First-principles data

At the r2SCAN+D3(BJ) level, Sn2TaHf2Se10 (C2/m) shows a lattice parameter along the a axis of 14.06 Å, a cell parameter along the b axis of 3.720 Å, a cell parameter along the c axis of 14.66 Å, a mass density of 6.791 g cm⁻³, a mean nearest-neighbour distance of 2.635 Å and a cell angle beta (conventional cell) of 93.53 °.

According to r2SCAN, B20 cobalt monosilicide (P2_13) has a lattice parameter along the a axis of 4.383 Å. In the lab, it shows a = 4.444 Å (B20).

At the r2SCAN level, TiTlCs2Cl6 (R-3) shows a lattice parameter along the a axis of 7.849 Å and a cell parameter along the c axis of 18.30 Å.

According to PBEsol, Al on the Mg site in InYMg (P31m) (on 1 of 9 sublattice sites) has a lattice parameter along the a axis of 7.420 Å, a cell parameter along the c axis of 4.605 Å, a mean dopant-site bond length (CN = 12) of 3.228 Å and a per-atom volume change ΔV/V_0 of -0.941 %.

According to PBEsol, aluminium diboride (P6/mmm) has a lattice parameter along the a axis of 3.000 Å and a cell parameter along the c axis of 3.257 Å. Measurements on it find a = 3.006, c = 3.252 Å (AlB2 type, hP3).

According to r2SCAN, S substituting for Te (site 4 of 5) in Cd3Hg3SeTe5 (Cm) (20% S) has a lattice parameter along the a axis of 23.38 Å, a cell parameter along the b axis of 4.530 Å, a cell parameter along the c axis of 7.806 Å, a mean dopant-site bond length (CN = 4) of 2.607 Å and a per-atom volume change ΔV/V_0 of -5.367 %.

At the PBEsol level, Sn2GaFe5 (Cmmm) shows a lattice parameter along the a axis of 6.439 Å, a cell parameter along the b axis of 8.081 Å, a cell parameter along the c axis of 4.151 Å, a mass density of 9.015 g cm⁻³, a mean nearest-neighbour distance of 2.531 Å and a mean Ga–neighbor distance (12 nearest neighbors) of 2.708 Å.

At the PBEsol level, NbSmNaKO5 (P4/nmm) shows a lattice parameter along the a axis of 5.646 Å and a cell parameter along the c axis of 8.240 Å.

According to r2SCAN, Li on the Si site (next to 4 Hf and 4 Si) in hafnium disilicide (C2/c) (on 1 of 20 sublattice sites) has a lattice parameter along the a axis of 3.677 Å, a cell parameter along the b axis of 14.45 Å, a cell parameter along the c axis of 3.653 Å, a mean dopant-site bond length (CN = 8) of 2.720 Å and a per-atom volume change ΔV/V_0 of -0.062 %.

According to r2SCAN, Zn on the Ga site (next to 4 As) in Al4Ga2As5Sb (R3) (on 1 of 8 sublattice sites) has a lattice parameter along the a axis of 7.024 Å, a cell parameter along the c axis of 20.06 Å, a mean dopant-site bond length (CN = 4) of 2.471 Å and a per-atom volume change ΔV/V_0 of -0.123 %.

According to r2SCAN, Ga5InP3As3 (Pmm2) has a lattice parameter along the a axis of 3.980 Å, a cell parameter along the b axis of 11.96 Å and a cell parameter along the c axis of 5.636 Å.

According to HSE06, Tl2LaNaI6 (R3) has a lattice parameter along the a axis of 8.575 Å and a cell parameter along the c axis of 22.00 Å.

According to r2SCAN, Al substituting for Pt (site 1 of 2) in a sheet of TiSnPt2Se8 (1 in 6) has a lattice parameter along the a axis of 3.665 Å, a cell parameter along the b axis of 12.64 Å, an out-of-plane distance between the outermost atoms of 3.199 Å, a mean dopant-site bond length (CN = 6) of 2.549 Å and a per-atom area change ΔA/A_0 of -0.638 %.

At the r2SCAN level, tungstia (P4/nmm) shows a lattice parameter along the a axis of 5.327 Å and a mass density of 6.869 g cm⁻³. Experiment gives WO3 (P4/nmm) a = 5.25, c = 3.915 Å (tetragonal, above 700 °C). Experiment gives WO3 (P21/c) a density of 7.16 g/cm³ (crystalline, approximate).

At the r2SCAN level, Ru on the Rh site in CuRh2Si (Fm-3m) (on 1 of 16 sublattice sites) shows a lattice parameter along the a axis of 5.840 Å, a mean dopant-site bond length (CN = 8) of 2.516 Å and a per-atom volume change ΔV/V_0 of 0.007 %.

According to r2SCAN, In6AuNi2Pd (Pm) has a lattice parameter along the a axis of 5.482 Å, a cell parameter along the b axis of 4.513 Å, a cell parameter along the c axis of 7.850 Å, a mass density of 9.488 g cm⁻³, a mean nearest-neighbour distance of 2.708 Å and a cell angle beta (conventional cell) of 90.68 °.